Compound & System & Functional & Remark & As 3d binding energy shift with respect to the pristine bulk [eV] \\
\hline
GaAs & Ti at the Ga position (Ti$_{\mathrm{Ga}}$), charge +1, atom: As with 1 Ti at 2.47 Å and 3 Ga at 2.49 Å, 2.5 Å from the defect & HSE06 ΔSCF on r²SCAN geometries & such values missed their lab check; one k-point can split like atoms by about 0.3 eV & 0.16 \\